crystal	method	work of separation (WoS) [J m⁻²]	minimum atom–atom distance between film and substrate [Å]	contact potential difference V_CPD [eV]
Fm3̄m Ag(100)/Fm3̄m PaAs(100) interface	r2SCAN+rVV10	1.63	3.09	1.02